First-principles data

According to DFT (LDA), a (10-10) slab of SnCu2Sr [P63/mmc] (7.6 Å film) has an electron work function of 3.58 eV. According to DFT-r2SCAN, the (0001) surface of Ti6Sn2O [P-3m1] (18.9 Å film) has an electron work function of 4.34 eV. According to HLE16, the (110) surface of MgTaRuIr [F-43m] (15.4 Å film) has an electron work function of 4.69 eV. At the DFT-r2SCAN level, a (10-10) slab of Sc2S [P63/mmc] (11.9 Å film) shows an electron work function of 2.86 eV. According to DFT-PBEsol, the (110) surface of Ba3LaAg4 [P4/mmm] (8.3 Å film) has an electron work function of 2.59 eV. According to r2SCAN+rVV10, a (100) slab of AuV2S4 [Imm2] (4.7 Å film) has an electron work function of 4.99 eV. At the DFT (LDA) level, the (11-20) surface of Pd3Ge4 [R-3m] (5.9 Å film) shows an electron work function of 4.81 eV. At the DFT-PBEsol level, a (001) slab of WNb [P4/nmm] (6.5 Å film) shows an electron work function of 3.96 eV. At the DFT-r2SCAN level, a (11-20) slab of CaSrBa2 [R3m] (6.2 Å film) shows an electron work function of 2.47 eV. According to MS1, a (101)-oriented slab of BiSr2F2 (about 8 Å thick (on the ordered crystal's own axes), with Cl for the outermost F) has an electron work function of 2.72 eV. At the DFT-r2SCAN level, a (100) slab of CoZrHfAs [P21/m] (9.9 Å film) shows an electron work function of 4.03 eV. At the DFT-HSE06 level, a (101) slab of Sn2V [I4/mcm] (10.3 Å film) shows an electron work function of 4.23 eV. At the MS0 level, a (110) slab of CuAg9 [P4/mmm] (8.1 Å film) shows an electron work function of 4.23 eV. At the HSE12 level, a (100) slab of AuPdLaGe2 [P4/nmm] (6.6 Å film) shows an electron work function of 4.12 eV. At the rMS-RPBEl level, a (100) slab of GaIr2Ta [I4/mmm] (6.0 Å film) (remark: doubtful: the cell isn't fully relaxed) shows an electron work function of 4.66 eV. At the DFT (LDA) level, the (100) surface of YNbSi [I4/mmm] (7.9 Å film) shows an electron work function of 3.72 eV.